Task: estimate the LAK on r2SCAN geometries result for rhombohedral InGaZnO4 (R3m) with As substituting for 11.1% of the Ga (1.4×10²¹ dopants per cm³) (crystalline, Ga and Zn in distinct layers, ordered neutral dopants, lattice constants fixed at pristine r2SCAN values, dopant site symmetry m, SOC neglected) (remark: not checked against measurements; another form is close in energy, and other methods may prefer it; the conduction band edge is ill-defined).
Answer: doping-induced energy shift of the bottom level of the split CB edge manifold -1.068 eV, spectral weight carried by the lowest level arising from the conduction-band-edge splitting 44 %, ΔEC on doping, 2nd-lowest sublevel of the split edge 0.628 eV and spectral weight of the second-lowest level formed by splitting of the conduction band edge Ec 55 %

Q: What does LAK on r2SCAN+rVV10 geometries give for HfS2 (P-3m1) with Ta on 11.1% of the Hf sites (1.7×10²¹ cm⁻³) (bulk layered crystal, periodic array of neutral dopants, at the undoped r2SCAN+rVV10 lattice, no spin-orbit coupling) (remark: not checked against measurements)?
A: The doping-induced shift of the lowest sublevel of the split conduction band edge (majority spin) is -0.361 eV, the spectral weight of the lowest sublevel of the split conduction band edge (majority spin) is 74 %, the dopant-induced energy shift of the second-lowest level arising from conduction-band-edge splitting in the majority-spin channel is 0.399 eV and the majority-spin weight of the second-lowest level split from the CBM is 22 %.

Task: estimate the TASK on r2SCAN geometries result for SiGe (F-43m) with Se on 6.25% of the Ge sites (1.5×10²¹ cm⁻³) (ordered alloy, periodic array of neutral dopants, at the undoped r2SCAN lattice, no spin-orbit coupling) (remark: not checked against measurements; its carriers are neither clearly free nor bound; the conduction band edge is ill-defined).
Answer: doping-induced energy shift of the bottom level of the split CB edge manifold -0.455 eV, spectral weight carried by the lowest level arising from the conduction-band-edge splitting 56 %, ΔEC on doping, 2nd-lowest sublevel of the split edge 0.243 eV and spectral weight of the second-lowest level formed by splitting of the conduction band edge Ec 40 %

Task: estimate the LAK on r2SCAN geometries result for As-doped ZnO (P63mc, 1.39% of Zn sites substituted, 5.9×10²⁰ cm⁻³) (neutral dopants repeated periodically, r2SCAN lattice constants of the undoped host, site symmetry m (Cs), SOC neglected) (remark: not checked against measurements; another form is close in energy, and other methods may prefer it).
Answer: doping-induced energy shift of the bottom level of the split CB edge manifold -1.163 eV, spectral weight carried by the lowest level arising from the conduction-band-edge splitting 11 %, ΔEC on doping, 2nd-lowest sublevel of the split edge 0.144 eV and spectral weight of the second-lowest level formed by splitting of the conduction band edge Ec 86 %

Task: estimate the TASK on r2SCAN geometries result for O-doped 3C-SiC (F-43m) with 3.12% of the Si sites substituted (1.5×10²¹ cm⁻³) (ordered uncharged dopants of point symmetry mm2, r2SCAN-optimized lattice of the undoped material, spin-orbit effects ignored) (remark: not checked against measurements).
Answer: doping-induced shift of the lowest level of the split conduction band edge (minority spin) 0.174 eV, minority-spin spectral weight of the lowest CBM sublevel 57 %, change in energy with doping of the next-to-lowest level split from the bottom of the conduction band, for minority spin 0.229 eV and spectral weight of the second-lowest-energy component of the split conduction band minimum in the minority-spin channel 32 %

Task: estimate the r2SCAN result for diamond:N (Fd-3m host, 3.12% N occupancy of the C sites, 5.5×10²¹ dopants per cm³) (ordered neutral dopants, r2SCAN lattice parameters of the pristine host, site symmetry 3m, spin-orbit coupling neglected) (remark: not checked against measurements).
Answer: doping-induced shift of the lowest level of the split conduction band edge (minority spin) -0.444 eV, minority-spin spectral weight of the lowest CBM sublevel 69 %, change in energy with doping of the next-to-lowest level split from the bottom of the conduction band, for minority spin 0.428 eV and spectral weight of the second-lowest-energy component of the split conduction band minimum in the minority-spin channel 20 %

Q: What does LAK on r2SCAN+rVV10 geometries give for 2H-MoS2 (space group P63/mmc) with N replacing 2.08% of the S atoms (7.7×10²⁰ cm⁻³) (layered bulk, neutral dopants in a periodic supercell, undoped r2SCAN+rVV10 lattice parameters, without SOC) (remark: not checked against measurements)?
A: The doping-induced energy shift of the bottom level of the split CB edge manifold is 0.042 eV, the spectral weight carried by the lowest level arising from the conduction-band-edge splitting is 84 %, the ΔEC on doping, 2nd-lowest sublevel of the split edge is 0.192 eV and the spectral weight of the second-lowest level formed by splitting of the conduction band edge Ec is 10 %.

Q: What does r2SCAN give for In-substituted ZnSe (F-43m, 3.12% In occupancy on the Zn site, 6.9×10²⁰ cm⁻³) (neutral dopants arranged periodically, fixed undoped r2SCAN cell, without spin-orbit interaction) (remark: not checked against measurements; its carriers are neither clearly free nor bound; the conduction band edge is ill-defined)?
A: The doping-induced shift of the lowest sublevel of the split conduction band edge (majority spin) is -0.187 eV, the spectral weight of the lowest sublevel of the split conduction band edge (majority spin) is 85 %, the dopant-induced energy shift of the second-lowest level arising from conduction-band-edge splitting in the majority-spin channel is 0.523 eV and the majority-spin weight of the second-lowest level split from the CBM is 14 %.

Q: What does LAK on r2SCAN geometries give for N-substituted ZnTe (F-43m, 1.56% N occupancy on the Te site, 2.8×10²⁰ cm⁻³) (without spin-orbit coupling, r2SCAN+rVV10 cell size and shape kept as before doping, periodically spaced neutral dopants) (remark: not checked against measurements; the conduction band edge is ill-defined)?
A: The doping-induced energy shift of the bottom level of the split CB edge manifold is -0.387 eV, the spectral weight carried by the lowest level arising from the conduction-band-edge splitting is 44 %, the ΔEC on doping, 2nd-lowest sublevel of the split edge is 0.146 eV and the spectral weight of the second-lowest level formed by splitting of the conduction band edge Ec is 49 %.

Q: What does LAK on r2SCAN geometries give for 4H-SiC (space group P6₃mc) with 1.56% of the C atoms replaced by O (7.6×10²⁰ cm⁻³) (r2SCAN cell dimensions of the dopant-free crystal, periodic neutral dopants, k site 4-fold coordinated by Si, local point group m, spin-orbit effects excluded) (remark: not checked against measurements; another form is close in energy, and other methods may prefer it)?
A: The doping-induced energy shift of the bottom level of the split CB edge manifold is -0.006 eV, the spectral weight carried by the lowest level arising from the conduction-band-edge splitting is 61 %, the ΔEC on doping, 2nd-lowest sublevel of the split edge is 0.092 eV, the spectral weight of the second-lowest level formed by splitting of the conduction band edge Ec is 15 %, the shift ΔE of the third-lowest CBM-derived level upon doping is 0.418 eV and the percentage spectral weight of the third-lowest split CBM level is 12 %.

Q: What does LAK on r2SCAN geometries give for C-substituted InSb (F-43m, 3.12% C occupancy on the Sb site, 4.5×10²⁰ cm⁻³) (without spin-orbit coupling, r2SCAN+rVV10 cell size and shape kept as before doping, periodically spaced neutral dopants) (remark: not checked against measurements)?
A: The doping-induced energy shift of the bottom level of the split CB edge manifold is -0.230 eV, the spectral weight carried by the lowest level arising from the conduction-band-edge splitting is 82 %, the ΔEC on doping, 2nd-lowest sublevel of the split edge is 0.510 eV and the spectral weight of the second-lowest level formed by splitting of the conduction band edge Ec is 13 %.

Q: What does LAK on r2SCAN geometries give for germanium (space group Fd-3m) with a substitutional magnesium concentration of 1.4×10²¹ atoms/cm³ (3.12 at.%) (non-SOC calculation, ordered array of neutral impurities, host at its undoped r2SCAN lattice constants, conduction band edge defined at L) (remark: not checked against measurements)?
A: The doping-induced energy shift of the bottom level of the split CB edge manifold is 0.075 eV, the spectral weight carried by the lowest level arising from the conduction-band-edge splitting is 70 %, the ΔEC on doping, 2nd-lowest sublevel of the split edge is 0.503 eV and the spectral weight of the second-lowest level formed by splitting of the conduction band edge Ec is 12 %.